DFT results

With DFT-r2SCAN, we obtain for Sr$_5$CaAu$_6$ (Immm) a states at the Fermi level per eV per atom of its element (Sr 4d) of 0.88, a states at the Fermi level per eV per atom of its element (Ca 3d) of 0.60 and a states at the Fermi level per eV per atom of its element (Au 5d) of 0.050.

With DFT-r2SCAN, we obtain for Ag$_5$In$_2$Sn (I4/mmm) a states at the Fermi level per eV per atom of its element (Ag 4d) of 0.047, a states at the Fermi level per eV per atom of its element (In 5s) of 0.14, a states at the Fermi level per eV per atom of its element (In 5p) of 0.36, a states at the Fermi level per eV per atom of its element (Sn 5s) of 0.13 and a states at the Fermi level per eV per atom of its element (Sn 5p) of 0.45.